First-principles data

Q: What does r2SCAN-D4//rev-vdW-DF2 give for crystalline HgI2 (molecular crystal, space group Cmc21, 2 formula units per primitive cell) (remark: the same calculation in rev-vdW-DF2 missed its lab check on differences between like compounds)?
A: The magnitude of the static lattice energy (vibrations neglected) is 76.9 kJ mol⁻¹, the enthalpy of sublimation at 298 K is 73.2 kJ mol⁻¹ and the D4 dispersion correction to the static sublimation energy is 31.5 kJ mol⁻¹.

Q: What does r2SCAN+rVV10//rev-vdW-DF2 give for solid C12H26Br2GeN2 (SMILES CC1C(C)[N](C(C)(C)C)[Ge]([Br])([Br])[N]1C(C)(C)C) (molecular crystal, P21/c, Z = 4 per primitive cell, hypothetical packing taken from the Si analogue, ordered model of a disordered structure) (remark: the same calculation in rev-vdW-DF2 missed its lab check on differences between like compounds)?
A: The magnitude of the static lattice energy (vibrations neglected) is 102.3 kJ mol⁻¹ and the estimated sublimation enthalpy ΔH_sub at 298 K (static ΔE_sub − 2RT) is 97.3 kJ mol⁻¹.

Task: estimate the r2SCAN+rVV10//rev-vdW-DF2 result for solid Ir(C5H6ClO2)3 (C5H6ClO2 has SMILES CC(=O)C(Cl)=C(C)[O-]) (molecular crystal, SG C2/c, 2 f.u./primitive cell, hypothetical packing modeled on the Fe analog) (remark: the same calculation in rev-vdW-DF2 missed its lab check on differences between like compounds).
Answer: magnitude of the static lattice energy (vibrations neglected) 154.0 kJ mol⁻¹ and estimated sublimation enthalpy ΔH_sub at 298 K (static ΔE_sub − 2RT) 149.0 kJ mol⁻¹

Task: estimate the r2SCAN+rVV10//rev-vdW-DF2 result for the sublimation Al2(OtBu)2(Me)2Cl2(s) → Al2(OtBu)2(Me)2Cl2(g) (molecular crystal, SG P21/c, 2 f.u./primitive cell, hypothetical packing modeled on the Ga analog) (remark: the same calculation in rev-vdW-DF2 missed its lab check on differences between like compounds).
Answer: magnitude of the static lattice energy (vibrations neglected) 101.1 kJ mol⁻¹ and estimated sublimation enthalpy ΔH_sub at 298 K (static ΔE_sub − 2RT) 96.1 kJ mol⁻¹

Q: What does rev-vdW-DF2 give for the sublimation 1/2 In2(dmap)2(Me)4(s) → InC7H18NO(g) (molecular crystal, P21/c, Z = 4 (primitive cell), ordered model of the disordered structure) (remark: this method missed its lab check on differences between like compounds; this functional's sublimation energies depend on the pseudopotentials)?
A: The magnitude of the static lattice energy (vibrations neglected) is 129.9 kJ mol⁻¹ and the estimated sublimation enthalpy ΔH_sub at 298 K (static ΔE_sub − 2RT) is 124.9 kJ mol⁻¹.

Q: What does PBE0-D4//rev-vdW-DF2 give for solid Ni(C4H7N2O2)2 (C4H7N2O2 has SMILES CC(=N[O-])C(C)=NO) (molecular crystal, space group C2/c) (remark: the same calculation in rev-vdW-DF2 missed its lab check on differences between like compounds; the crystal has an imaginary mode)?
A: The magnitude of the static lattice energy (vibrations neglected) is 140.2 kJ mol⁻¹, the enthalpy of sublimation at 298 K is 134.1 kJ mol⁻¹ and the D4 dispersion correction to the static sublimation energy is 134.2 kJ mol⁻¹.

Task: estimate the PBE0-D4//rev-vdW-DF2 result for the formation of one gas-phase Zr2F8 molecule from 2 formula units of solid ZrF4 (framework structure, space group P42/m, 8 formula units per primitive cell) (remark: the same calculation in rev-vdW-DF2 missed its lab check on differences between like compounds).
Answer: magnitude of the static lattice energy (vibrations neglected) 324.3 kJ mol⁻¹ and enthalpy of sublimation at 298 K 320.3 kJ mol⁻¹

Task: estimate the r2SCAN-D4//rev-vdW-DF2 result for solid Ta(iPr-famd)(NMe2)3(N3) (molecular P212121 phase with a 4-formula-unit primitive cell) (remark: the same calculation in rev-vdW-DF2 missed its lab check on differences between like compounds).
Answer: magnitude of the static lattice energy (vibrations neglected) 113.8 kJ mol⁻¹, estimated sublimation enthalpy ΔH_sub at 298 K (static ΔE_sub − 2RT) 108.8 kJ mol⁻¹ and D4 dispersion correction to the static sublimation energy 71.5 kJ mol⁻¹

Task: estimate the rev-vdW-DF2 result for solid C15H30N3S6Sb (SMILES CCN(CC)C(=S)[S][Sb]([S]C(=S)N(CC)CC)[S]C(=S)N(CC)CC) (molecular crystal, P21/c, Z = 4 (primitive cell), ordered model of the disordered structure) (remark: this method missed its lab check on differences between like compounds; this functional's sublimation energies depend on the pseudopotentials).
Answer: magnitude of the static lattice energy (vibrations neglected) 206.4 kJ mol⁻¹, estimated sublimation enthalpy ΔH_sub at 298 K (static ΔE_sub − 2RT) 201.4 kJ mol⁻¹, E_coh (relative to isolated molecules at the in-crystal geometry) 220.9 kJ mol⁻¹ and molecular relaxation energy (gas-phase minimum minus isolated molecule at its crystal geometry) -14.5 kJ mol⁻¹

Q: What does r2SCAN+rVV10//rev-vdW-DF2 give for solid C17H45GeN3Si4 (SMILES CC(C)(C)C1=[N+]([Si](C)(C)C)[Ge-]([N]([Si](C)(C)C)[Si](C)(C)C)[N]1[Si](C)(C)C) (molecular crystal, space group P21/c, 4 formula units per primitive cell) (remark: the same calculation in rev-vdW-DF2 missed its lab check on differences between like compounds)?
A: The magnitude of the static lattice energy (vibrations neglected) is 132.5 kJ mol⁻¹ and the estimated sublimation enthalpy ΔH_sub at 298 K (static ΔE_sub − 2RT) is 127.6 kJ mol⁻¹.

Task: estimate the r2SCAN-D4//rev-vdW-DF2 result for the sublimation 1/2 Zn2(C5Me5)2(s) → ZnC10H15(g) (molecular solid crystallizing in P-1, primitive cell containing 2 formula units) (remark: the same calculation in rev-vdW-DF2 missed its lab check on differences between like compounds).
Answer: magnitude of the static lattice energy (vibrations neglected) 210.5 kJ mol⁻¹ and enthalpy of sublimation at 298 K 204.7 kJ mol⁻¹

Task: estimate the r2SCAN-D4//rev-vdW-DF2 result for solid Ru(C9H12)(acac)2 (C9H12 has SMILES C1=CC2CC=CC(C1)C2) (molecular solid crystallizing in P-1, primitive cell containing 2 formula units) (remark: the same calculation in rev-vdW-DF2 missed its lab check on differences between like compounds).
Answer: magnitude of the static lattice energy (vibrations neglected) 122.5 kJ mol⁻¹, estimated sublimation enthalpy ΔH_sub at 298 K (static ΔE_sub − 2RT) 117.5 kJ mol⁻¹ and D4 dispersion correction to the static sublimation energy 84.3 kJ mol⁻¹